Simulation summary

Crystal & Space group & System & Functional & Remark & Diffusion activation energy at constant vacancy concentration [eV] \\
\hline
scandium trialuminide & Pm-3m & vacancy-mediated molybdenum diffusion, Al-site substitutional–vacancy pair, vacancy also on the Al site & RPBE on r²SCAN geometries & the same calculation in r2SCAN missed its lab check & 1.79 \\